RPA@r2SCAN gives CrFeIr₂ (Pmm2) (SL with (m, n) = (1, 1)) (remark: doubtful: it includes the strain energy of another functional's geometry) a heat of formation of -0.17 eV/atom.
MACE-MPA-0 (machine-learned potential) gives Mg4NiPdAl2 (P-3m1) (2 + 2 superlattice) a heat of formation of -0.35 eV/atom.
Experiment gives WMnO4 (monoclinic, P2/c) a formation enthalpy of -1305 kJ/mol (298 K). r2SCAN gives WMnO₄ (Cmcm) (remark: not the ground state; doubtful) a heat of formation of -2.24 eV/atom.
r2SCAN gives PtAg₃ (Pm-3m) a heat of formation of -0.02 eV/atom.